Formula	Space group	System	Theory	Remark	Result
2-atom Ag cluster on the bare MgO(100) surface	-	lowest-lying isomer found, unreacted with the support	PBEsol	the same calculation in r2SCAN+rVV10 missed its lab check	island binding energy per atom with respect to well-separated adatoms (> 0 if bound) 0.83 eV; ΔE for detaching one adatom to infinite separation on the surface 1.67 eV; ΔE per atom relative to bulk metal 1.63 eV; E_bind per atom, free-atom reference (positive = stable) 1.46 eV
bixbyite In2O3	Ia-3	Rh on In's site, charge 0, on the In site with 6 O at 2.18 Å	r²SCAN	-	mean Bader charge per atom for 6 O atoms lying 2.1 Å from the defect center -1.18 e; mean Bader charge per atom for 6 In atoms lying 3.3 Å from the defect center 1.92 e; mean Bader charge per atom for 3 In atoms lying 3.8 Å from the defect center 1.93 e
HF-assisted reaction of H2O with Si(OSiH3)3-F (a fluorinated SiO2 model cluster) that breaks the Si-F bond in aqueous solution	-	with 3 extra explicit water molecules and 1 M etchant, via an associative route other than the lowest route identified	r2SCAN-D4/SMD//B3LYP-D4	this method missed its lab check	ΔG‡(25 °C, largest rise from reactants or any earlier minimum) 77.2 kJ/mol
GaN	-	Ti in an interstitial position, charge +1, spin 3/2, about C3v symmetry, nucleus: Ga with 4 N at 1.92 to 1.95 Å, 4.08 Å from the atom with the most spin, mean of 3 alike	r2SCAN on HSE06 geometries	the ground state is unsure	⁶⁹Ga quadrupole coupling constant 3.04 MHz; ∫(ρ↑ − ρ↓) dV over the atom's Voronoi cell 0.008 electrons
Si	Fd-3m, No. 227	equitriaxial tensile stress state	r²SCAN	-	frequency of the softest non-translational phonon mode in a small supercell under 12% mean linear strain (negative values denote imaginary modes) 4.41 THz
the reaction HCl* → Cl* + H* on Al/Ni-terminated NiAl(110)	-	-	harmonic transition-state theory on r2SCAN+rVV10//rev-vdW-DF2	the same calculation in rev-vdW-DF2 missed its lab check on barriers	log10 of the rate constant of the forward reaction in s⁻¹ at 200 °C 11.8; log10 of the rate constant of the forward reaction in s⁻¹ at 300 °C 11.9; log10 of the rate constant of the forward reaction in s⁻¹ at 400 °C 12.0; log10 of the reverse rate constant in s⁻¹ at 300 °C, per site at unit coverages 1.0; log10 of the reactive sticking probability at 300 °C -0.3
cyclo[CH2CH2CH2CH2CHCH] adsorbed on Al-terminated γ-TiAl(110)	-	-	r2SCAN+rVV10//rev-vdW-DF2	the same calculation in rev-vdW-DF2 missed its lab check on binding energies; the slab's lower magnetic state isn't used	adsorption free energy in the harmonic approximation at 200 °C and 10 Pa 0.59 eV; adsorption free energy in the harmonic approximation at 300 °C and 10 Pa 0.83 eV; adsorption free energy in the harmonic approximation at 400 °C and 10 Pa 1.06 eV
gas-phase reaction ReF3 → ReF2 + F	-	-	PBE0-D3(BJ)	-	bond strength as the dissociation enthalpy at T = 298 K 420.8 kJ/mol; reaction entropy ΔSr (298 K, 1 bar) 130 J/(mol K)
amorphous HfO2 with 6.7 OH per nm²	-	reaction O-H* + HfCpCl3 → O-HfCl3* + CpH (HfCpCl3 = trichloro(cyclopentadienyl)hafnium) at a full inhibitor layer of (dimethylamino)trimethylsilane (bound by SiMe3(NMe2) + H* → SiC3H9* + C2H7N; 2.5 per nm²), 1.19 nm² cell, gas at 10 Pa	transition-state theory on HSE06-D3(BJ)//r2SCAN+rVV10	not checked against measurements; one patch of a glass that a learned potential made; with estimated vibrations	log10 of the rate constant from the adsorbed state in s⁻¹ at 250 °C -4.4
reaction Ir(cod)(Cp)* + O* → Ir(cyclo[CCHCHCHCH])(cod)* + OH* on Ir(111)	-	cod: 1,5-cyclooctadiene	rev-vdW-DF2	this method puts whole depositions too far uphill	reaction energy with each species adsorbed separately -2.56 eV
glassy InGaZnO4	-	one H2 molecule	r2SCAN+rVV10	not checked against measurements; a learned potential made the glass; for the intact gas, which may also react with the glass; in some cells a lower path may be missing, or the gas reacts beyond the saddle	median activation energy of permeability for 5 model cells (peak of the lowest-barrier path across the glass, gas-phase reference) 1.73 eV; E_top − E_gas for permeation, ZPE included (highest point of the easiest path through the glass above the free-gas level, 5-cell median) 1.91 eV
bare (111) face of copper	-	reaction [C6H6N]* + CoCp2 → C5H5* + [C6H6N]Co(C5H5) (CoCp2 = bis(cyclopentadienyl)cobalt) at a full inhibitor layer of aniline (bound by aniline → C6H6N* + ½ H2; 5.4 per nm²), cell footprint 1.48 nm², gas pressure set to 10 Pa	transition-state theory on rev-vdW-DF2//r2SCAN+rVV10	not checked against measurements; a surface atom is drawn up, over an unknown barrier; an inhibitor lifts off the surface, over an unknown barrier; from a constrained structure, not a true saddle; with estimated vibrations	Ea(from adsorbed state, 250 °C) in the Arrhenius rate law 3.12 eV; log10 of the rate constant from the adsorbed state in s⁻¹ at 250 °C -18.9; base-10 logarithm of the reactive sticking coefficient, 250 °C -30.5
beta-Si3N4	-	substitutional Sb on the N site, charge -3, spin 1/2, on the N site with 3 Si at a mean 1.74 Å, about C1 symmetry, nucleus: Si with 4 N at 1.71 to 1.82 Å, 2.69 Å from the atom with the most spin	PBEsol on HSE06 geometries	this charge is never the stable one; the isotropic part lacks core polarization	Si-29 contact hyperfine constant -17.5 MHz; ²⁹Si anisotropic hyperfine parameter b (with A∥ = a + 2b) -4.14 MHz
clean GaAs (110)	-	reaction PH3(g) → PH2* + H* (dissociative adsorption; PH2 goes to the Ga atom and H to the As atom) at two bonded surface atoms (bare Ga and bare As), A = 1.35 nm² per surface cell	r2SCAN+rVV10	-	interatomic distance of the newly created P-Ga bond in the reaction product 2.33 Å; interatomic distance of the newly created H-As bond in the reaction product 1.51 Å
amorphous oxide with a metal composition of In:Ga:Zn = 1:1:2	-	Zn atom (bonded to 4 O; 3.40 Å from the defect) at interstitial H (charge +1; as a hydroxyl; nearest metals Zn at 2.5 Å, Zn at 2.6 Å, In at 2.8 Å, Zn at 2.8 Å and Zn at 2.9 Å)	LAK on r2SCAN geometries	such values missed their lab check; a learned potential made the glass	⁶⁷Zn NMR quadrupolar coupling parameter C_Q -16.9 MHz
lone chlorine adatom on the graphene surface	-	-	rev-vdW-DF2	the same calculation in r2SCAN+rVV10 missed its lab check on barriers	lowest-barrier direction's hop activation energy 0.010 eV